Compound & System & Functional & Remark & Quadrupole coupling C_Q of ¹⁷O [MHz] & Field-gradient asymmetry η \\
\hline
amorphous In-Ga-O with In:Ga = 1:5 & O atom (bonded to 3 Ga; 2.53 Å from the defect) at an O vacancy holding one H (charge -1; as H on metal; the missing O was bonded to 1 In and 2 Ga; nearest metals Ga at 1.3 Å, Ga at 2.0 Å, In at 2.2 Å, Ga at 3.5 Å and Ga at 3.6 Å) & r2SCAN & such values missed their lab check; a learned potential made the glass; metals trap two of the electrons, and in HSE06 such forms are almost never as stable as charge +1 & 4.45 & 0.74 \\